YAuZn4(11-20) surface (#191), 4.4 Å film / DFT (PBE) / mean nearest-neighbour distance 2.706 Å / film thickness t from the outermost nuclear positions 2.606 Å / minimum atomic pair distance r_min 2.618 Å
In3Ga3As2Sb4 (#8) / MACE-MPA-0+D3(BJ) (machine-learned potential) / atomic volume 29.5 Å^3/atom